1. NbO(AsO4) [P4/n, no. 85], Si(As) center: r2SCAN with HSE06 band edges emission width at 300 K (electron capture at charge 0) 0.75 eV
2. YMoB4 (yttrium molybdenum boride) [Pbam, no. 55], (100) facet, top layer B (out of YMoB), then B, YMo (out of YMoB), B, B, B, B, YMoB, B, B, YMoB and B, from the bulk band edges: HSE electron affinity 4.1 eV
3. CuAu-type InGaP2, C(P) center: r2SCAN with HSE06 band edges transition level above valence band (0/-1) 0.04 eV, transition level below conduction band (0/-1) 1.71 eV
4. tetragonal YOF [P4/nmm], (100) surface, ending in half a plane of YOF over YOF: r²SCAN surface energy 1.1 J/m²
5. Li7TaO6 [R3], Ta on Li's site, site 3a at 0 0 0: r2SCAN with HSE06 band edges transition level above valence band (+4/+3) 3.29 eV, transition level below conduction band (+4/+3) 2.80 eV, transition level above valence band (+3/+2) 3.64 eV, transition level below conduction band (+3/+2) 2.46 eV, transition level above valence band (+2/+1) 4.11 eV, transition level below conduction band (+2/+1) 1.99 eV
6. m-zirconium(IV) oxide, C(O)-Y(Zr) pair: PBE0 binding energy (positive if they attract) (C_O(+3) + Y_Zr(-1) → C_O–Y_Zr(+2)) 0.86 eV, binding energy (positive if they attract) (C_O(+1) + Y_Zr(-1) → C_O–Y_Zr(0)) 0.47 eV, binding energy (positive if they attract) (C_O(0) + Y_Zr(-1) → C_O–Y_Zr(-1)) 0.15 eV, binding energy (positive if they attract) (C_O(-2) + Y_Zr(-1) → C_O–Y_Zr(-3)) -0.78 eV
7. AgMg2AlTe4 (silver magnesium aluminum telluride) [I-42m, no. 121], H(i) center, defect formation energy minimized over growth conditions: r2SCAN+rVV10 with HSE06 band edges formation energy with Fermi level at valence band top (charge +1) 0.75 eV, formation energy with Fermi level at valence band top (charge -1) 3.03 eV
8. HgCdTe2 (mercury cadmium telluride) [Pmn21, no. 31], V(Cd) center: HSE (remark: further charges may be stable) transition level above valence band (+2/0) 0.10 eV, transition level below conduction band (+2/0) 0.62 eV, transition level above valence band (0/-2) 0.41 eV, transition level below conduction band (0/-2) 0.31 eV
9. La3V2N6 [I4/mmm], (101) surface, ending in VN over N: r²SCAN surface energy 1.3 J/m²
10. Ca5Ge3O11 [P-1], Pm on Ca's site, site 2i at 0.29 0.7 0.0, in the growth that favours it most: r2SCAN with HSE06 band edges (remark: further charges may be stable) formation energy with Fermi level at valence band top (charge +1) -3.52 eV, formation energy with Fermi level at valence band top (charge -1) 4.54 eV
11. Mg2VI6 (magnesium vanadium iodide) [P-31m, no. 162]: r2SCAN+U+rVV10 layer electron affinity 2.88 eV, layer thickness between outermost nuclei 3.31 Å, layer strain when freed 0.0 %, layer spacing in the crystal 6.84 Å, shortest contact between layers 4.25 Å
12. Sr(SCN)2 (strontium thiocyanate) [C2/c, no. 15]: r²SCAN nearest neighbours (C–N) 1.18 Å, nearest neighbours (C–S) 1.62 Å, nearest neighbours (Sr–N) 2.67 Å